Simulation summary

* Si–N bond rupture upon HF attack on the silicon nitride model compound Si(NH2)2(OH)-NHSiH3 in aqueous media, 1 M etchant, 6 more waters treated explicitly, associative channel: LC-ωPBE-D3(BJ)/SMD//B3LYP-D4 (remark: this method missed its lab check; in ωB97M-V/SMD it lies below a neighboring minimum, so is no barrier from that side) free energy of the sixth TS referenced to infinitely separated reactants (H transfer) at 25 °C -40.2 kJ mol⁻¹